Formula  Theory  Remark  Result
gas-phase oxidative addition RhCp + PH3 → RhH(PH2)Cp  r2SCAN-D4//ωB97X-D3(BJ)  the same calculation in ωB97M-V missed its lab check on activation energies; one step's saddle wasn't found in DFT  transition-state enthalpy at 298 K (relative to the separated reactants, triplet path, step 2 of 2) -168.6 kJ/mol
reaction Ni(C3H5)(C5H5) + SiCl(CH3)3 → NiCl(C5H5) + Si(CH2CHCH2)(CH3)3 in the gas phase  r2SCAN-D4//ωB97X-D3(BJ)  not checked against measurements; DFT didn't confirm the whole path; part of the path wasn't followed, so the barrier may be higher  transition-state enthalpy at 298 K (relative to the separated reactants, singlet path) 154.7 kJ/mol
gas-phase reaction Ta(OH)2Br3 + H2O → Ta(OH)3Br2 + HBr  PW6B95-D3(BJ)//ωB97X-D3(BJ)  the same calculation in ωB97M-V missed its lab check on activation energies; a lower saddle may exist  transition-state enthalpy at 298 K (relative to the separated reactants, singlet path, step 2 of 2) -1.8 kJ/mol
CuI + SiCl2 → Cu(SiCl2I) (insertion, gas phase)  PW6B95-D3(BJ)//ωB97X-D3(BJ)  the same calculation in ωB97M-V missed its lab check on activation energies  transition-state enthalpy at 298 K (relative to the separated reactants, singlet path, step 2 of 2) -104.9 kJ/mol